Computed values

cesium tin trichloride (CsSnCl3) (I4/mcm) was studied in SCAN+rVV10, where its CBM effective mass equals 0.20 m₀. Within r2SCAN+rVV10, Pb4SnS4Se (R3m) (remark: doubtful) is found to have a CBM effective mass of 0.13 m₀. Within r2SCAN+rVV10, Cu2TeI6 (R-3) is found to have a CBM effective mass of 0.47 m₀. ordered Zn0.25Cd0.75Te (R3m) was studied in PBEsol, where its CBM effective mass equals 0.06 m₀. Within PBEsol, FrAg4Br5 (Immm) is found to have a CBM effective mass of 0.22 m₀. LaBiO4 (C2/c) was studied in PBEsol, where its CBM effective mass equals 0.37 m₀. Within r2SCAN, RbPbIrH6 (P3m1) is found to have a CBM effective mass of 0.79 m₀. Within PBEsol, CsAlSe2 (C2/c) is found to have a CBM effective mass of 0.26 m₀. TlGeSbBr6 (P312) was studied in OFR2, where its CBM effective mass equals 0.52 m₀. ordered Mg0.75Hg0.25O (C2/m) was studied in mBJ, where its CBM effective mass equals 0.39 m₀. Within r2SCAN, Bi2ScAlO6 (R-3) is found to have a CBM effective mass of 0.51 m₀. vacancy-ordered double perovskite cesium zirconium bromide was studied in TM (remark: doubtful), where its CBM effective mass equals 1.57 m₀. scandium oxysulfide (Sc2O2S) (P-3m1) was studied in WC, where its CBM effective mass equals 0.79 m₀. LiAuS (Cmcm) was studied in vdW-DF3-opt2, where its CBM effective mass equals 0.38 m₀. BaWS4 (I4_1/a) was studied in rMS-RPBEl, where its CBM effective mass equals 1.07 m₀. Within TM, MgPb2SSe2 (P-3m1) is found to have a CBM effective mass of 0.26 m₀.